DFT results

With PBE, we obtain for arsenic on the tellurium site (As<sub>Te</sub>) (site 2 of 4) in Cd<sub>3</sub>HgTe<sub>4</sub> (No. 160) (As doping level: 6.25%) a unit cell dimension a of 4.656 Å, a lattice constant c of 45.82 Å, an avg. dopant–NN distance (4 neighbors) of 2.631 Å and a volumetric strain based on volume per atom of -1.547 %.